Simulation summary

Task: estimate the RPBE//rev-vdW-DF2 result for the reaction Ru(EtCp)2(g) + 14 O2(g) → Ru(s) + 14 CO2(g) + 9 H2(g) (remark: this method missed its lab check, putting depositions too far uphill).
Answer: electronic energy change of the reaction, ΔE -53.83 eV, ΔrG at 200 °C, pi = 1 bar for every gas -59.40 eV, ΔrG at 300 °C, pi = 1 bar for every gas -60.30 eV and ΔrG at 400 °C, pi = 1 bar for every gas -61.24 eV

Q: What does r²SCAN+rVV10//rev-vdW-DF2 give for the reaction MoH2Cp2(g) + 2 SiH2I2(g) → MoSi2(s) + CpH(g) + 5/2 C2H2(g) + 5/2 H2(g) + 4 I(g) (remark: this method missed its lab check, putting depositions too far uphill)?
A: The electronic energy change of the reaction, ΔE is 11.20 eV, the ΔrG at 200 °C, pi = 1 bar for every gas is 6.78 eV, the ΔrG at 300 °C, pi = 1 bar for every gas is 5.91 eV and the ΔrG at 400 °C, pi = 1 bar for every gas is 5.04 eV.

Q: What does optB88-vdW//rev-vdW-DF2 give for the reaction MoF5(g) + 5/2 CH3CH2OH(g) → Mo(s) + 5/2 CH3CHO(g) + 5 HF(g) (remark: this method missed its lab check, putting depositions too far uphill)?
A: The electronic energy change of the reaction, ΔE is 3.13 eV, the ΔrG at 200 °C, pi = 1 bar for every gas is 0.22 eV, the ΔrG at 300 °C, pi = 1 bar for every gas is -0.31 eV and the ΔrG at 400 °C, pi = 1 bar for every gas is -0.85 eV.

Task: estimate the rev-vdW-DF2 result for the reaction Ti(N(CH3)2)3Cp(g) + 2/3 Si3H8(g) → TiSi2(s) + 3 CH3NCH2(g) + 5/2 C2H4(g) + 5/3 H2(g) (remark: this method missed its lab check, putting depositions too far uphill).
Answer: electronic energy change of the reaction, ΔE 3.66 eV, ΔrG at 200 °C, pi = 1 bar for every gas -0.42 eV, ΔrG at 300 °C, pi = 1 bar for every gas -1.21 eV and ΔrG at 400 °C, pi = 1 bar for every gas -1.99 eV

Q: What does r²SCAN+rVV10//rev-vdW-DF2 give for the reaction Rh(EtCp)(chd)(g) + 13 (CH3)2NNH2(g) → Rh(s) + 13 CH3NCH2(g) + 13 HCN(g) + 43/2 H2(g) (chd: 1,3-cyclohexadiene) (remark: this method missed its lab check, putting depositions too far uphill)?
A: The electronic energy change of the reaction, ΔE is 27.82 eV, the ΔrG at 200 °C, pi = 1 bar for every gas is -1.88 eV, the ΔrG at 300 °C, pi = 1 bar for every gas is -6.75 eV and the ΔrG at 400 °C, pi = 1 bar for every gas is -11.70 eV.

Task: estimate the optB88-vdW//rev-vdW-DF2 result for the heterogeneous reaction Ir(CH2CHCH2)3(gas) + 9 O2(gas) → Ir(solid) + 9 CO2(gas) + 15/2 H2(gas) (remark: this method missed its lab check, putting depositions too far uphill).
Answer: electronic energy change of the reaction, ΔE -36.77 eV, ΔrG at 200 °C, pi = 1 bar for every gas -41.29 eV, ΔrG at 300 °C, pi = 1 bar for every gas -42.01 eV and ΔrG at 400 °C, pi = 1 bar for every gas -42.75 eV

Q: What does RPBE//rev-vdW-DF2 give for the reaction 3 IrF6(g) + 19/6 Si3H8(g) → Ir3Si5(s) + 9/2 SiF4(g) + 38/3 H2(g) (remark: this method missed its lab check, putting depositions too far uphill)?
A: The electronic energy change of the reaction, ΔE is -44.19 eV, the ΔrG at 200 °C, pi = 1 bar for every gas is -49.58 eV, the ΔrG at 300 °C, pi = 1 bar for every gas is -50.59 eV and the ΔrG at 400 °C, pi = 1 bar for every gas is -51.62 eV.

Task: estimate the optB88-vdW//rev-vdW-DF2 result for the reaction Sc(Me-amd)3(g) + 3/2 [AlH(CH3)2]2(g) → Al3Sc(s) + 3 CH3CHNCH3(g) + 3/2 C2H4(g) + 3 HCN(g) + 3 H2(g) + 3 CH4(g) (Me-amd: N,N'-dimethylacetamidinate) (remark: this method missed its lab check, putting depositions too far uphill).
Answer: electronic energy change of the reaction, ΔE 9.08 eV, ΔrG at 200 °C, pi = 1 bar for every gas 1.44 eV, ΔrG at 300 °C, pi = 1 bar for every gas 0.02 eV and ΔrG at 400 °C, pi = 1 bar for every gas -1.38 eV